Computed values

AlCuLi2(1 1 0) surface (space group F-43m)
functional: r²SCAN
γ_surf: 1.00 J m⁻²

Ba3Bi4Br6I6Sr9 (space group P4/mmm)
functional: HSE
formation energy from the elements: -1.77 eV atom⁻¹

As32Ge13Pb2Si2Zn15 (space group P-4)
functional: HSE
calculated bandgap energy: 0.00 eV

Cs8FH7S4Se3 (space group Pm)
functional: derived from HSE06, and from the study of self-trapping (r²SCAN+rVV10, with the carrier's self-interaction removed), with any spin-orbit correction
calculated bandgap with any SOC correction, minus the depth of the hole polaron level: 2.65 eV

HfN4Sc5(1 1 -2) surface (space group C2/m)
functional: r²SCAN
γ_surf: 1.36 J m⁻²

AsSr (space group P-62m)
functional: r²SCAN
average volume per atom: 31.0 Å³/atom

AgBHg2S4 (space group Pmn2_1)
functional: HSE06 with spin-orbit coupling where it matters, averaged at 300 K, over all directions
⟨mh*⟩ (HSE06): 1.17 m_0

InAl3Te6 (space group P32), (10-12) surface
functional: r²SCAN+rVV10
γ_surf: 0.53 J m⁻²

NNd5Se4 (space group C2/m)
functional: GGA-PBEsol
calculated density: 7.34 g/cm^3
ΔE vs. competing phases: 32 meV atom⁻¹
density of states at the Fermi energy: 0.35 per eV per atom

SbTe5 (space group P2/m)
functional: r²SCAN+rVV10
formation energy from the elements: 0.01 eV atom⁻¹

L12 Pt3Zr
functional: r²SCAN
bulk modulus B0: 242 GPa

K6Nb5O28V5 (space group Cm)
functional: r²SCAN
magnetization M: 0.00 μ_B/atom

LaMoS12Ta3W2 (space group P2_1/m), gap: HSE06, wavelength: 343, thickness: 500
functional: r²SCAN with spin-orbit coupling, by independent particles and with the shift to HSE06's gap, where absorption reaches 1 per μm
photon energy at which the absorption coefficient reaches 1 μm⁻¹ with spin-orbit coupling: 1.56 eV

Al2Cd2O5 (space group Cc)
functional: r²SCAN
magnetization M: 0.00 μ_B/atom

P2W (space group Cmc2_1)
functional: r²SCAN
magnetization M: 0.00 μ_B/atom

Be2RuTa (space group Fm-3m)
functional: r²SCAN
formation energy from the elements: -0.15 eV atom⁻¹

BBa2CsO9Ta2 (space group P-42_1m)
functional: r²SCAN
bulk modulus B0: 85 GPa

Mg6Pd5HfBr36 (space group P321), (01-12) surface
functional: r²SCAN
remark: perhaps lowered by a distortion
γ_surf: 0.17 J m⁻²

Ca4As2Se (space group R-3m)
functional: r²SCAN
average volume per atom: 28.0 Å³/atom

Cd4HgSe5 (space group P3m1)
functional: r²SCAN+rVV10
calculated bandgap energy: 0.46 eV

H3KO4Ti(0001) surface (space group R-3)
functional: r²SCAN
γ_surf: 0.27 J m⁻²

BeHg20S21 (space group P3)
functional: HSEsol
magnetization M: 0.00 μ_B/atom

Sc2Te (space group Pnma)
functional: r²SCAN
calculated density: 5.08 g/cm^3
ΔE vs. competing phases: -7 meV atom⁻¹
energy of cohesion: 4.37 eV atom⁻¹
density of states at the Fermi energy: 0.80 per eV per atom

LiCu4Mg10In5Te20 (space group I-4)
functional: the study of doping limits (r²SCAN+rVV10, against HSE06's band edges)
Fermi-level limit for hole doping, measured upward from the top of the valence band: 0.59 eV
n-type pinning energy below the CBM: 0.64 eV
doping limit (lesser of n-type and p-type): 0.59 eV